Simulation summary

Crystal	Space group	Method	Remark	Result
ScB5N6	P3m1	DFT-LDA	doubtful: it includes the strain energy of another functional's geometry	enthalpy of formation -1.1 eV per atom
RbLaZr2S6	P4/mmm	SevenNet-l3i5 (machine-learned potential)	-	bulk elastic modulus 76 GPa